Calculated properties

non-crystalline SnO₂, reaction Sn-O + H2O → Sn-OH + H-O of one molecule with one Sn-O bond, at one 1.93 Å bond picked for a low transition state, with the attacked Sn bonded to 5 O, and the leaving O to 2 Sn at an angle of 128° to the bond by r²SCAN on r²SCAN+rVV10 geometries (remark: barely checked against measurements; a learned potential made the glass; probably about 0.2 eV too low, to judge by coupled cluster on molecules; the search is unsure in glasses with a metal; the attacked bond doesn't fully break) => energy of the activated complex relative to the free gas and the bare glass -0.28 eV
a-Si:H with C_H = 10 at.% (simulation cell: H₁₂Si₁₀₈), reaction Si-H + HCl → Si-Cl + H2 of one molecule with one Si-H bond, at one 1.49 Å bond picked for a low transition state, with the attacked Si bonded to H at 1.49, Si at 2.34, Si at 2.36 and Si at 2.37 Å, and the leaving H to 1 Si by rev-vdW-DF2 on r²SCAN+rVV10 geometries (remark: barely checked against measurements; a learned potential made the glass; other bonds change too; some cells of the glass have a lower form; probably about 0.2 eV too low, to judge by coupled cluster on molecules; the highest of 3 saddles; a higher saddle may lie on the way) => energy of the activated complex relative to the free gas and the bare glass 0.66 eV
low quartz SiO₂(10-10) with 7.6 vicinal silanols per square nanometre, etch step (*O)2SiF2 + HF(g) + NH3(g) → (*O)SiF3 + *OH + NH3(g) (HF breaking the Si-O back bond, with NH3 as the proton's relay; once the site has reacted with 1 HF), 1.31 nm² cell by HSE06-D3(BJ)//r²SCAN+rVV10 with a ωB97M-V cluster correction (remark: r2SCAN+rVV10 missed its lab check on barriers; a lower path may exist) => ΔE‡ measured from the separated reactants -0.47 eV, reverse activation barrier measured from an intermediate state 0.14 eV
amorphous Hf2Si2O5N2, reaction Si-O + NH3 → Si-NH2 + H-O of one molecule with one Si-O bond, lowest found in a search over such bonds by r²SCAN on r²SCAN+rVV10 geometries (remark: barely checked against measurements; a learned potential made the glass; probably about 0.2 eV too low, to judge by coupled cluster on molecules; the search is unsure in glasses with a metal) => energy of the activated complex relative to the free gas and the bare glass 0.79 eV
a-SiC:H with 42 at.% H (modeled as Si₄₀C₄₄H₆₀), reaction Si-H + H2S → Si-SH + H2 of one molecule with one Si-H bond, mean over 3 typical bonds by r²SCAN+rVV10 (remark: barely checked against measurements; the glass is a bond-switching model; probably about 0.2 eV too low, to judge by coupled cluster on molecules) => energy of the activated complex relative to the free gas and the bare glass 2.50 eV, activation energy relative to the molecule's lowest-energy state next to the bond 2.33 eV
amorphous WO3, reaction W-O + HF → W-F + H-O of one molecule with one W-O bond, lowest found in a search over such bonds by r²SCAN on r²SCAN+rVV10 geometries (remark: barely checked against measurements; a learned potential made the glass; its cells are open ones, with large voids; probably about 0.2 eV too low, to judge by coupled cluster on molecules; the search is unsure in glasses with a metal; the molecule may have easier ways to react; the attacked bond doesn't fully break; a higher saddle may lie on the way) => energy of the activated complex relative to the free gas and the bare glass -0.39 eV
non-crystalline InGaZnO₄, reaction Ga-O + CH3OH → Ga-OCH3 + H-O of one molecule with one Ga-O bond, at one 1.84 Å bond picked for a low product, with the attacked Ga bonded to 4 O, and the leaving O to 2 Ga and 1 Zn at angles of 111° and 123° to the bond by rev-vdW-DF2 on r²SCAN+rVV10 geometries (remark: barely checked against measurements; a learned potential made the glass; other bonds change too; probably about 0.2 eV too low, to judge by coupled cluster on molecules; the search is unsure in glasses with a metal) => energy of the activated complex relative to the free gas and the bare glass 1.49 eV
non-crystalline GeSe, reaction Ge-Se + H2O → Ge-OH + H-Se of one molecule with one Ge-Se bond, lowest found in a search over such bonds by r²SCAN+rVV10 (remark: barely checked against measurements; a learned potential made the glass; probably about 0.2 eV too low, to judge by coupled cluster on molecules) => energy of the activated complex relative to the free gas and the bare glass 0.43 eV
Si(111), with one Br on each top Si atom, etch step (*Si)3SiBr + Cl(g) → Si-Cl-Si, with the radical bridging the two atoms whose bond has parted (Cl• breaking the Si-Si back bond), 1.15 nm² cell by HSE06-D3(BJ)//r²SCAN+rVV10 (remark: this method missed its lab check on barriers; a higher saddle may lie on the way; a lower path may exist; any barrier to the etchant's arrival is left out; semilocal DFT tends to lower or remove radicals' barriers; the saddle covers only a later part of the step; without the halogen atom's spin-orbit coupling) => energy of the TS referenced to the separated reactants 0.66 eV
a-SiCN:H with 21 at.% H (modeled as Si₄₆N₃₂C₂₆H₂₈), reaction Si-H + HCl → Si-Cl + H2 of one molecule with one Si-H bond, at one 1.49 Å bond picked for a low transition state, with the attacked Si bonded to 1 H and 3 C, and the leaving H to 1 Si by rev-vdW-DF2 on r²SCAN+rVV10 geometries (remark: barely checked against measurements; the glass is a bond-switching model; this glass's gap and easiest reactions may be those of defects; probably about 0.2 eV too low, to judge by coupled cluster on molecules) => energy of the activated complex relative to the free gas and the bare glass 0.70 eV, activation energy relative to the molecule's lowest-energy state next to the bond 0.89 eV
borophosphosilicate glass with three B and two P to 14 Si (modelled as Si28B6P4O75), reaction Si-O + HBr → Si-Br + H-O of one molecule with one Si-O bond, mean over 3 typical bonds by r²SCAN+rVV10 (remark: barely checked against measurements; the glass is a bond-switching model; probably about 0.2 eV too low, to judge by coupled cluster on molecules; at some sites the attacked bond doesn't fully break) => energy of the activated complex relative to the free gas and the bare glass 1.69 eV, activation energy relative to the molecule's lowest-energy state next to the bond 2.02 eV
non-crystalline Al₂SiO₅, reaction Si-O + HCl → Si-Cl + H-O of one molecule with one Si-O bond, at one 1.63 Å bond picked as typical, with the attacked Si bonded to 4 O, and the leaving O to 2 Si at an angle of 137° to the bond by r²SCAN on r²SCAN+rVV10 geometries (remark: barely checked against measurements; a learned potential made the glass; other bonds change too; probably about 0.2 eV too low, to judge by coupled cluster on molecules; the search is unsure in glasses with a metal; includes a lasting rearrangement of the glass) => energy of the activated complex relative to the free gas and the bare glass 2.10 eV
(0001)-oriented β-Si₃N₄ covered by NH₂ and NH species at respective areal densities of 6.0 and 6.0 per nm², etch step (*N)2(*NH)Si(CH3) + HF(g) + H2O(g) → (*N)2SiF(CH3)···*NH2 + H2O(g) (HF adding across the Si-N back bond (to *NH), with H2O as the proton's relay), 1.50 nm² cell by HSE06-D3(BJ)//r²SCAN+rVV10 with a ωB97M-V cluster correction (remark: r2SCAN+rVV10 missed its lab check on barriers) => ΔE‡ measured from the separated reactants 0.08 eV, reverse activation barrier measured from an intermediate state 0.46 eV
amorphous SiOCN containing 11 atomic percent hydrogen (modeled as Si₄₀O₄₀N₁₈C₁₀H₁₄), reaction Si-C + HCl → Si-Cl + H-C of one molecule with one Si-C bond, at one 1.98 Å bond picked for a low product, with the attacked Si bonded to 2 O, 1 N and 1 C, and the leaving C to 2 H and 2 Si at angles of 97°, 109° and 140° to the bond by rev-vdW-DF2 on r²SCAN+rVV10 geometries (remark: barely checked against measurements; the glass is a bond-switching model; other bonds change too; probably about 0.2 eV too low, to judge by coupled cluster on molecules) => energy of the activated complex relative to the free gas and the bare glass 1.36 eV, activation energy relative to the molecule's lowest-energy state next to the bond 1.93 eV
amorphous TiSi2O6, reaction Si-O + H2O → Si-OH + H-O of one molecule with one Si-O bond, lowest found in a search over such bonds by r²SCAN on r²SCAN+rVV10 geometries (remark: barely checked against measurements; a learned potential made the glass; probably about 0.2 eV too low, to judge by coupled cluster on molecules; the search is unsure in glasses with a metal; the attacked bond doesn't fully break) => energy of the activated complex relative to the free gas and the bare glass 0.04 eV
non-crystalline As₂Se₃, reaction As-Se + HF → As-F + H-Se of one molecule with one As-Se bond, at one 2.4 Å bond picked as typical, with the attacked As bonded to 3 Se, and the leaving Se to 2 As at an angle of 100° to the bond by PBE0-D3(BJ) on r²SCAN+rVV10 geometries (remark: barely checked against measurements; a learned potential made the glass; probably about 0.2 eV too low, to judge by coupled cluster on molecules; the highest of 2 saddles) => energy of the activated complex relative to the free gas and the bare glass 1.26 eV, activation energy relative to the molecule's lowest-energy state next to the bond 1.61 eV
hydroxylated monoclinic HfO2(-111), with 2.3 terminal OH and 2.3 bridging OH per nm², reaction O-H* + SiMe3(NHSiMe3) → O-SiMe3* + SiMe3(NH2) (first ligand exchange), 1.31 nm² cell by ωB97M-V//r²SCAN+rVV10 (remark: r2SCAN+rVV10 missed its lab check on barriers; a higher saddle may lie on the way; other bonds change too; the barrier may be largely the molecule's release from another site) => apparent barrier referenced to separated reactants -0.44 eV, Eb,rev referenced to the adsorbed products 1.93 eV, ΔE‡_overall, largest rise from any state to a subsequent one, desorption step included 1.38 eV
non-crystalline GeS₂, reaction Ge-S + NH3 → Ge-NH2 + H-S of one molecule with one Ge-S bond, at one 2.23 Å bond picked as typical, with the attacked Ge bonded to 4 S, and the leaving S to 2 Ge at an angle of 109° to the bond by PBE0-D3(BJ) on r²SCAN+rVV10 geometries (remark: barely checked against measurements; a learned potential made the glass; probably about 0.2 eV too low, to judge by coupled cluster on molecules; a higher saddle may lie on the way) => energy of the activated complex relative to the free gas and the bare glass 0.97 eV, activation energy relative to the molecule's lowest-energy state next to the bond 0.86 eV
non-crystalline GaF₃, ligand transfer F* + TiCl4 → Cl* + TiFCl3, which hands Cl to a top Ga atom (originally bonded to 5 F), 1.39 nm² cell by RPBE//r²SCAN+rVV10 (remark: r2SCAN+rVV10 missed its lab check on barriers; a higher saddle may lie on the way; a lower path may exist; one site of one small amorphous model; the barrier may be largely the molecule's release from another site; the saddle may be that of another motion) => energy of the TS referenced to the separated reactants 0.17 eV, reverse barrier height referenced to the adsorbed products 0.06 eV
non-crystalline Zr₂Al₂O₇, reaction Zr-O + H2 → Zr-H + H-O of one molecule with one Zr-O bond, at one 2.23 Å bond picked for a low transition state, with the attacked Zr bonded to 7 O, and the leaving O to 3 Zr at angles of 87° and 146° to the bond by rev-vdW-DF2 on r²SCAN+rVV10 geometries (remark: barely checked against measurements; a learned potential made the glass; other bonds change too; probably about 0.2 eV too low, to judge by coupled cluster on molecules; the search is unsure in glasses with a metal) => energy of the activated complex relative to the free gas and the bare glass 1.11 eV, activation energy relative to the molecule's lowest-energy state next to the bond 0.39 eV
Si-rich a-SiN:H with 13 at.% H (Si₅₂N₅₆H₁₆ model), reaction Si-Si + H2 → Si-H + H-Si of one molecule with one Si-Si bond, at one 2.6 Å bond picked for a low transition state, with the attacked Si bonded to 2 N and 2 Si, and the leaving Si to 1 N and 3 Si at angles of 109°, 112° and 126° to the bond by PBE0-D3(BJ) on r²SCAN+rVV10 geometries (remark: barely checked against measurements; the glass is a bond-switching model; other bonds change too; probably about 0.2 eV too low, to judge by coupled cluster on molecules) => energy of the activated complex relative to the free gas and the bare glass 1.29 eV, activation energy relative to the molecule's lowest-energy state next to the bond 1.46 eV
methyl-terminated OSG (SiCOH) with Me/Si ≈ 0.33 (Si₃₀C₁₀O₅₅H₃₀ cell), reaction Si-CH3 + CH3OH → Si-OCH3 + CH4 of one molecule with one Si-CH3 bond, at one 1.83 Å bond picked for a low product, with the attacked Si bonded to 3 O and 1 C, and the leaving C to 3 H and 1 Si at angles of 110°, 111° and 112° to the bond by rev-vdW-DF2 on r²SCAN+rVV10 geometries (remark: barely checked against measurements; the glass is a bond-switching model; probably about 0.2 eV too low, to judge by coupled cluster on molecules) => energy of the activated complex relative to the free gas and the bare glass 1.85 eV, activation energy relative to the molecule's lowest-energy state next to the bond 2.22 eV
Ge(111) with one H bonded to every outermost Ge atom, etch step (*Ge)2GeCl2 + Cl(g) → (*Ge)GeCl3 + *Ge• (Cl• breaking the Ge-Ge back bond; once the site has reacted with 1 HCl), 1.25 nm² cell by RPBE//r²SCAN+rVV10 (remark: r2SCAN+rVV10 missed its lab check on barriers; a barrierless path may exist; its electronic state is in doubt; semilocal DFT tends to lower or remove radicals' barriers; without the halogen atom's spin-orbit coupling) => energy of the TS referenced to the separated reactants -1.48 eV
hydrogenated amorphous carbon with 36 atomic percent hydrogen (simulated as C₉₆H₅₄), reaction C=C + NH3 → C(NH2)-CH of one molecule with one C=C bond, at one 1.34 Å bond picked as typical, with the attacked C bonded to 1 H and 2 C, and the double bond's other C to 3 C at angles of 117° and 126° to the bond by rev-vdW-DF2 on r²SCAN+rVV10 geometries (remark: barely checked against measurements; the glass is a bond-switching model; probably about 0.2 eV too low, to judge by coupled cluster on molecules) => energy of the activated complex relative to the free gas and the bare glass 3.20 eV, activation energy relative to the molecule's lowest-energy state next to the bond 2.44 eV
non-crystalline ZrSiO₄, reaction Zr-O + NH3 → Zr-NH2 + H-O of one molecule with one Zr-O bond, at one 2.19 Å bond picked as typical, with the attacked Zr bonded to 7 O, and the leaving O to 1 Si and 2 Zr at angles of 102° and 105° to the bond by rev-vdW-DF2 on r²SCAN+rVV10 geometries (remark: barely checked against measurements; a learned potential made the glass; other bonds change too; probably about 0.2 eV too low, to judge by coupled cluster on molecules; the search is unsure in glasses with a metal; leaves out any barrier to the bond's final parting; includes a lasting rearrangement of the glass) => energy of the activated complex relative to the free gas and the bare glass 1.87 eV
amorphous Si₄₂C₁₀O₆₄ cell representing H-free SiOC with 9 at.% C, reaction Si-C + CH3OH → Si-OCH3 + H-C of one molecule with one Si-C bond, mean over 3 typical bonds by r²SCAN on r²SCAN+rVV10 geometries (remark: barely checked against measurements; the glass is a bond-switching model; probably about 0.2 eV too low, to judge by coupled cluster on molecules) => energy of the activated complex relative to the free gas and the bare glass 3.14 eV
non-crystalline Si₄O₅N₂, reaction Si-O + HCl → Si-Cl + H-O of one molecule with one Si-O bond, at one 1.62 Å bond picked as typical, with the attacked Si bonded to 3 O and 1 N, and the leaving O to 2 Si at an angle of 124° to the bond by PBE0-D3(BJ) on r²SCAN+rVV10 geometries (remark: barely checked against measurements; a learned potential made the glass; probably about 0.2 eV too low, to judge by coupled cluster on molecules; the attacked bond doesn't fully break) => energy of the activated complex relative to the free gas and the bare glass 1.69 eV, activation energy relative to the molecule's lowest-energy state next to the bond 1.80 eV
amorphous GeSe2, reaction Ge-Se + HBr → Ge-Br + H-Se of one molecule with one Ge-Se bond, at one 2.5 Å bond picked for a low transition state, with the attacked Ge bonded to 3 Se, and the leaving Se to 2 Ge at an angle of 93° to the bond by rev-vdW-DF2 on r²SCAN+rVV10 geometries (remark: barely checked against measurements; a learned potential made the glass; probably about 0.2 eV too low, to judge by coupled cluster on molecules) => energy of the activated complex relative to the free gas and the bare glass 0.01 eV, activation energy relative to the molecule's lowest-energy state next to the bond 0.50 eV
phosphorus-doped oxide (PSG) with 1 P per 8 Si (Si₃₂P₄O₇₄ cell), reaction P=O + HCl → P(Cl)-OH of one molecule with one P=O bond, at one 1.45 Å bond picked as typical, with the attacked P bonded to O at 1.45, O at 1.57, O at 1.58 and O at 1.58 Å, and the double bond's O to 1 P by r²SCAN on r²SCAN+rVV10 geometries (remark: barely checked against measurements; the glass is a bond-switching model; probably about 0.2 eV too low, to judge by coupled cluster on molecules) => energy of the activated complex relative to the free gas and the bare glass 1.73 eV, activation energy relative to the molecule's lowest-energy state next to the bond 1.65 eV
H-terminated 3C-SiC(001)-(2×1), reaction NH2(g) + H* → NH3(g) (abstraction by a radical) at a surface Si atom, 1.52 nm² cell by r²SCAN+rVV10 (remark: this method missed its lab check on barriers; a higher saddle may lie on the way) => apparent barrier referenced to separated reactants -0.09 eV, Eb,rev referenced to the adsorbed products 1.11 eV
amorphous Zn2SiO4, reaction Si-O + H2 → Si-H + H-O of one molecule with one Si-O bond, mean over 3 typical bonds by r²SCAN+rVV10 (remark: barely checked against measurements; a learned potential made the glass; probably about 0.2 eV too low, to judge by coupled cluster on molecules; the search is unsure in glasses with a metal; reducing the cations instead may be far more favourable; many such bonds gave no path; at some sites the attacked bond doesn't fully break; a higher saddle may lie on the way; at some sites a higher saddle may lie on the way) => energy of the activated complex relative to the free gas and the bare glass 1.99 eV, activation energy relative to the molecule's lowest-energy state next to the bond 1.99 eV
non-crystalline La₂Hf₂O₇, reaction La-O + NH3 → La-NH2 + H-O of one molecule with one La-O bond, lowest found in a search over such bonds by rev-vdW-DF2 on r²SCAN+rVV10 geometries (remark: barely checked against measurements; a learned potential made the glass; probably about 0.2 eV too low, to judge by coupled cluster on molecules; the search is unsure in glasses with a metal; the energy may include a settling of the glass) => energy of the activated complex relative to the free gas and the bare glass 0.27 eV